Calculations on NaLiAuBi [Amm2] with PBE yield an E$_{form}$ of -0.38 eV/atom. With r²SCANh, we obtain for BaSb$_2$O$_6$ [P6$_3$/mcm] an E$_{form}$ of -2.08 eV/atom. With r²SCAN+rVV10, we obtain for Hf$_2$Sn$_2$S$_5$ [C2/m] an E$_{form}$ of -1.21 eV/atom. With r²SCAN+rVV10, we obtain for CaBePCl [P$\bar{3}$m1] an E$_{form}$ of -1.56 eV/atom. With HSEsol, we obtain for KSn$_2$Cl$_5$ [P2$_1$/c] an E$_{form}$ of -1.33 eV/atom. With r2SCAN, we obtain for Rb$_2$NaSbF$_6$ [Fm$\bar{3}$m] an E$_{form}$ of -2.78 eV/atom. With r2SCAN, we obtain for Gd$_2$O$_2$Te [P$\bar{3}$m1] an E$_{form}$ of -3.10 eV/atom. Calculations on SiAs [P$\bar{3}$m1] with r²SCAN+rVV10 yield an E$_{form}$ of -0.09 eV/atom. With PBE, we obtain for Rb$_3$LuCl$_6$ [Fm$\bar{3}$m] an E$_{form}$ of -2.12 eV/atom. With r2SCAN, we obtain for YNi$_4$Mn$_3$O$_{12}$ [Im$\bar{3}$] an E$_{form}$ of -1.80 eV/atom. With r²SCAN+U, we obtain for NiAlCrO4 [P2/c] an E$_{form}$ of -2.42 eV/atom. Calculations on Mg$_4$O(AsO$_4$)$_2$ [P$\bar{4}$m2] with PBE yield an E$_{form}$ of -1.93 eV/atom. Calculations on ScMnNi$_4$ [F$\bar{4}$3m] with r2SCAN yield an E$_{form}$ of -0.38 eV/atom. Calculations on Li$_3$MgBi$_2$ [I$\bar{4}$2d] with r2SCAN yield an E$_{form}$ of -0.36 eV/atom. With r²SCAN+U, we obtain for Cs$_3$Fe$_5$O$_{12}$ [Pm] an E$_{form}$ of -1.34 eV/atom. With r²SCAN+rVV10, we obtain for Al$_2$TeS$_2$ [I4$_1$md] an E$_{form}$ of -1.02 eV/atom.